{"compound": "Mg8ScPt6", "space_group": "R-3", "system": "neutral Mg vacancy (11-fold site), 30-atom cell", "method": "PBEsol", "DOS within ~0.4 eV of EF [states/eV per atom]": 0.377}